Relaxed structures from a DFT study of Ni substituting for Sc at the Σ5 (310)[001] symmetric tilt grain boundary in L12 Al3Sc

They can include metastable forms and reference structures, such as a clean host or a free molecule. Learned potentials proposed many of the starting structures, and made any amorphous part.

A bicrystal and its third vector (Al132NiSc43), relaxed in r2SCAN:
176
Lattice="8.1732 0 0 4.0866 12.923 -0.0089 0 -0.0201 29.1137" pbc="T T T"
Al 3.064 8.676 0.648
Al 7.151 8.677 0.648
Al 3.064 2.185 0.865
Al 7.151 2.186 0.869
Al 1.021 0.272 1.245
Al 5.108 0.272 1.245
Al 5.107 6.67 1.207
Al 9.195 6.67 1.207
Al 3.064 4.72 1.859
Al 7.151 4.72 1.856
Sc 7.151 11.257 1.94
Sc 11.238 11.257 1.945
Al 5.109 9.306 2.431
Al 9.193 9.306 2.431
Al 1.022 2.925 2.497
Al 5.107 2.925 2.497
Al 7.151 0.91 3.247
Sc 3.064 7.36 3.222
Sc 7.151 7.356 3.219
Al 3.064 0.908 3.25
Al 5.111 11.896 3.85
Al 9.191 11.896 3.85
Al 5.109 5.432 3.855
Al 9.193 5.432 3.855
Sc 3.064 3.521 4.523
Sc 7.151 3.515 4.521
Al 7.151 9.941 4.49
Al 11.238 9.944 4.495
Al 1.025 1.56 5.136
Al 5.104 1.56 5.136
Al 5.11 8.013 5.157
Al 9.192 8.013 5.157
Al 3.064 6.079 5.82
Al 7.151 6.081 5.816
Sc 7.151 12.524 5.799
Sc 11.238 12.54 5.77
Al 5.098 10.583 6.444
Al 9.204 10.583 6.444
Al 5.107 4.154 6.458
Al 9.195 4.154 6.458
Al 3.064 2.201 7.085
Al 7.151 2.208 7.074
Sc 3.064 8.647 7.111
Sc 7.151 8.649 7.113
Al 1.021 0.256 7.708
Al 5.108 0.256 7.708
Al 5.102 6.728 7.752
Al 9.2 6.728 7.752
Sc 3.064 4.774 8.415
Sc 7.151 4.792 8.42
Al 7.151 11.219 8.37
Al 11.238 11.205 8.421
Al 1.027 2.839 9.037
Al 5.101 2.839 9.037
Al 5.042 9.292 9.114
Al 9.26 9.292 9.114
Sc 3.064 0.886 9.634
Sc 7.151 0.914 9.585
Al 3.064 7.425 9.813
Al 7.151 7.357 9.754
Al 5.096 11.868 10.243
Al 9.206 11.867 10.243
Al 5.097 5.447 10.355
Al 9.206 5.447 10.355
Sc 7.151 9.938 10.907
Al 3.064 3.411 10.991
Al 7.151 3.407 10.985
Al 1.029 1.482 11.604
Al 5.1 1.482 11.604
Al 5.087 8.005 11.719
Al 9.215 8.005 11.719
Al 11.238 12.551 12.002
Sc 7.151 5.944 12.346
Al 7.151 12.402 12.327
Sc 3.064 5.95 12.384
Al 5.109 3.981 12.665
Al 9.193 3.981 12.665
Al 4.982 10.586 12.652
Al 9.32 10.586 12.652
Sc 3.064 2.123 13.746
Sc 7.151 2.208 13.801
Al 0.934 0.11 13.997
Al 5.194 0.11 13.997
Ni 11.238 11.377 13.975
Sc 3.064 8.75 14.117
Sc 7.151 8.911 14.075
Al 5.13 6.735 14.159
Al 9.172 6.735 14.159
Al 5.111 4.204 15.198
Al 9.19 4.204 15.198
Al 5.036 10.656 15.35
Al 9.266 10.656 15.35
Al 3.064 6.193 15.739
Al 7.151 12.535 15.71
Al 7.151 6.221 15.763
Al 11.237 12.701 15.945
Al 5.115 8.171 16.391
Al 9.187 8.171 16.391
Sc 1.06 1.648 16.502
Sc 5.068 1.648 16.502
Al 3.064 3.597 16.994
Al 7.151 3.575 16.985
Al 7.151 9.961 17.024
Al 11.238 9.946 17.075
Sc 5.111 5.537 17.762
Sc 9.19 5.537 17.762
Al 5.112 11.963 17.767
Al 9.189 11.963 17.767
Al 3.064 0.966 18.397
Al 7.151 1.02 18.42
Al 3.064 7.455 18.405
Al 7.151 7.465 18.407
Al 1.022 2.945 19.042
Al 5.106 2.945 19.042
Sc 5.106 9.367 19.081
Sc 9.196 9.367 19.081
Al 3.064 4.878 19.698
Al 7.151 4.876 19.699
Al 7.151 11.314 19.685
Al 11.237 11.327 19.689
Sc 1.024 0.339 20.325
Sc 5.105 0.339 20.325
Al 5.108 6.809 20.36
Al 9.194 6.809 20.36
Al 3.064 2.288 20.981
Al 7.151 2.292 20.985
Al 3.064 8.734 21.016
Al 7.151 8.734 21.015
Sc 5.107 4.234 21.658
Sc 9.195 4.234 21.658
Al 5.109 10.683 21.651
Al 9.193 10.683 21.651
Al 3.064 6.169 22.292
Al 7.151 6.168 22.292
Al 7.151 12.618 22.275
Al 11.237 12.618 22.273
Al 1.022 1.641 22.913
Al 5.107 1.641 22.913
Sc 5.108 8.103 22.967
Sc 9.194 8.103 22.967
Al 3.064 3.595 23.589
Al 7.151 3.596 23.591
Al 7.151 10.044 23.606
Al 11.237 10.044 23.607
Sc 5.107 11.996 24.217
Sc 9.194 11.996 24.217
Al 5.108 5.53 24.289
Al 9.194 5.53 24.289
Al 3.064 0.991 24.841
Al 7.151 0.991 24.842
Al 3.064 7.421 24.907
Al 7.151 7.422 24.906
Sc 1.02 2.931 25.453
Sc 5.108 2.931 25.453
Al 5.108 9.451 25.554
Al 9.194 9.451 25.554
Al 7.151 11.371 26.191
Al 11.237 11.371 26.191
Al 3.064 4.827 26.306
Al 7.151 4.827 26.306
Al 1.02 0.411 26.862
Al 5.109 0.411 26.862
Sc 5.108 6.868 26.911
Sc 9.194 6.868 26.911
Al 3.064 8.853 27.228
Al 7.151 8.853 27.228
Al 3.064 2.222 27.331
Al 7.151 2.223 27.333
Sc 5.108 10.657 28.335
Sc 9.194 10.657 28.335
Al 7.151 12.702 28.57
Al 11.238 12.7 28.57
Sc 5.108 3.953 28.686
Sc 9.193 3.953 28.686
Al 3.064 6.082 28.732
Al 7.151 6.084 28.731

A bicrystal and its third vector (Al66NiSc21), relaxed in r2SCAN:
88
Lattice="4.0866 0 0 0 12.923 -0.0029 0.0002 -0.0065 29.0679" pbc="T T T"
Al 3.065 8.686 0.66
Al 3.065 2.19 0.883
Al 1.021 6.682 1.215
Al 1.021 0.27 1.255
Al 3.065 4.733 1.862
Sc 3.065 11.262 1.953
Al 1.021 9.315 2.444
Al 1.021 2.937 2.502
Sc 3.065 7.368 3.233
Al 3.065 0.91 3.262
Al 1.021 5.446 3.863
Al 1.021 11.897 3.865
Sc 3.065 3.53 4.519
Al 3.065 9.949 4.512
Al 1.021 1.567 5.139
Al 1.021 8.025 5.173
Al 3.065 6.094 5.832
Sc 3.065 12.531 5.805
Al 1.021 4.171 6.46
Al 1.021 10.578 6.472
Al 3.065 2.221 7.068
Sc 3.065 8.652 7.127
Al 1.021 0.264 7.703
Al 1.021 6.752 7.774
Sc 3.065 4.81 8.428
Al 3.065 11.179 8.467
Al 1.021 2.857 9.026
Al 1.021 9.314 9.191
Sc 3.065 0.928 9.567
Al 3.065 7.478 9.863
Al 1.021 11.868 10.214
Al 1.021 5.456 10.36
Al 3.065 3.398 10.971
Al 1.022 1.454 11.565
Al 1.021 7.994 11.706
Al 3.065 12.446 11.963
Sc 3.065 5.889 12.377
Al 1.022 3.939 12.645
Al 1.021 10.554 12.57
Sc 3.065 2.104 13.74
Al 1.022 0.039 13.981
Sc 3.065 8.749 13.979
Ni 3.065 11.349 13.978
Al 1.022 6.693 14.127
Al 1.022 4.207 15.164
Al 1.022 10.602 15.238
Al 3.065 6.215 15.714
Al 3.065 12.715 15.895
Al 1.022 8.176 16.328
Sc 1.022 1.709 16.492
Al 3.065 3.623 16.976
Al 3.065 9.999 16.967
Sc 1.022 5.576 17.723
Al 1.022 12.005 17.706
Al 3.065 1.045 18.392
Al 3.065 7.502 18.351
Al 1.022 2.988 19.021
Sc 1.022 9.408 19.015
Al 3.065 11.358 19.641
Al 3.065 4.921 19.667
Sc 1.022 0.376 20.292
Al 1.022 6.854 20.316
Al 3.065 2.331 20.958
Al 3.065 8.777 20.965
Sc 1.022 4.277 21.628
Al 1.022 10.719 21.604
Al 3.065 12.652 22.236
Al 3.065 6.212 22.253
Al 1.022 1.679 22.88
Sc 1.022 8.143 22.925
Al 3.065 3.637 23.559
Al 3.065 10.083 23.561
Sc 1.022 12.033 24.179
Al 1.022 5.571 24.253
Al 3.065 1.028 24.809
Al 3.065 7.463 24.868
Sc 1.022 2.969 25.422
Al 1.022 9.489 25.515
Al 3.065 11.409 26.155
Al 3.065 4.866 26.269
Al 1.022 0.448 26.829
Sc 1.022 6.906 26.871
Al 3.065 8.89 27.192
Al 3.065 2.258 27.299
Sc 1.022 10.694 28.299
Al 3.065 12.734 28.535
Sc 1.022 3.993 28.65
Al 3.065 6.122 28.691
